{"formula": "ZnSc2Te5", "sg": "P3m1", "xc": "PBEsol", "calculated density [g/cm3]": 5.74, "Fermi-level density of states [per eV per atom]": 0.47}
{"formula": "GaAlBr4", "sg": "Pnna", "xc": "r2SCAN+D4", "calculated density [g/cm3]": 3.66, "energy above the convex hull of competing phases [meV/atom]": -6}
{"formula": "LaGeSi", "sg": "I-4m2", "xc": "r2SCAN", "calculated density [g/cm3]": 5.76, "Fermi-level density of states [per eV per atom]": 0.52}
{"formula": "NbAs", "sg": "P-6m2", "lab value": "NbAs (tetragonal, I41md): density = 7.93 g/cm³", "xc": "r2SCAN", "calculated density [g/cm3]": 7.93, "energy above the convex hull of competing phases [meV/atom]": 6, "Fermi-level density of states [per eV per atom]": 0.18}
{"formula": "ScSiTe", "sg": "P-6m2", "xc": "r2SCAN+rVV10", "calculated density [g/cm3]": 4.71, "energy above the convex hull of competing phases [meV/atom]": 258, "atomisation energy per atom [eV per atom]": 4.59, "Fermi-level density of states [per eV per atom]": 0.32}
{"formula": "TlPaOBr4", "sg": "C2/m", "xc": "r2SCAN+rVV10", "calculated density [g/cm3]": 6.02, "energy above the convex hull of competing phases [meV/atom]": -22, "atomisation energy per atom [eV per atom]": 4.45}
{"formula": "Pt4Al5Si3", "sg": "P-43m", "xc": "r2SCAN", "calculated density [g/cm3]": 8.40, "energy above the convex hull of competing phases [meV/atom]": 9, "atomisation energy per atom [eV per atom]": 5.40, "Fermi-level density of states [per eV per atom]": 0.31}
{"formula": "LiSrBi2I", "sg": "P4/nmm", "xc": "rev-vdW-DF2", "calculated density [g/cm3]": 6.90, "energy above the convex hull of competing phases [meV/atom]": 9, "Fermi-level density of states [per eV per atom]": 0.35}